DFT results

Si: silicon with 1 Ge and 1 Sb added, and 3 Si removed, in charge state −1, structure e4d7e5 by PBEsol => energy relative to the starting structure -0.79 eV
SiO2: α-quartz with 1 C and 3 N added, and 2 O removed, structure f84983 by PBEsol => energy relative to the starting structure -0.11 eV
MoS2: monolayer MoS2 with 1 Ni and 3 O added, structure 6cc9c3 by PBEsol => energy relative to the starting structure 0.11 eV
HfO2: monoclinic HfO2 with 1 Al added, and 1 Hf and 2 O removed, in charge state +1, structure abcc74 by r²SCAN => energy relative to the starting structure -0.20 eV
AlN: AlN with 2 O added and 3 N removed, in charge state +2, structure 1f754c by r²SCAN => energy relative to the starting structure -1.30 eV
GaN: GaN with 1 Al and 2 H added, and 1 Ga removed, in charge state +2, structure fbb4e1 by r²SCAN => energy relative to the starting structure -0.30 eV
Cu: the Cu(100) surface with 1 O and 1 H added, structure 65b68d by r²SCAN => energy relative to the starting structure -0.93 eV
Ru: the Ru(0001) surface with 2 Cl and 1 Cu added, and 1 Ru removed, structure 6a8b1d by PBEsol => energy relative to the starting structure -0.33 eV
Ge: the Ge(001) surface with 3 P and 3 H added, structure c9de33 by PBEsol => energy relative to the starting structure -0.14 eV
In2O3: In2O3 with 4 F added and 1 O removed, in charge state −1, structure 728cf0 by PBEsol => energy relative to the starting structure 0.09 eV
SiC: 4H-SiC with 1 B and 1 N added, and 1 C removed, structure cd8cce by PBEsol => energy relative to the starting structure -1.76 eV
BN: monolayer hexagonal BN with 1 Al and 4 C added, and 1 B removed, structure bc7719 by r²SCAN => energy relative to the starting structure -1.00 eV